- trigonal ordered W$_{0.75}$Mo$_{0.25}$B$_2$ in P3m1, [11-20]–[1-100] shear strain: +3.38%: DFT (PBE) mean nearest-neighbour distance 1.929 angstrom, shortest center-to-vertex distance in the W coordination polyhedron 2.216 angstrom, largest W–ligand distance in the first coordination shell 2.399 angstrom
- NbW3S8 in Pmm2, +2.4% uniaxial strain along [001]: DFT (LDA) DOS near E$_F$ (about ±0.4 eV) 0.227 states/eV per atom
- orthorhombic lead metastannate in Cmcm, at the lattice parameters of PbGeO$_3$: r2SCAN+rVV10 bulk elastic modulus 244 GPa
- Mn3Co6Ga2Ge in P-3m1: MACE-MPA-0 (machine-learned potential) arithmetic mean of the Voigt and Reuss shear moduli 91.16 GPa, VRH-averaged elastic modulus E 233.5 GPa, C$_{11}$ 338.8 GPa, C$_{12}$ 115.3 GPa, C$_{13}$ 79.59 GPa, C$_{33}$ 369.6 GPa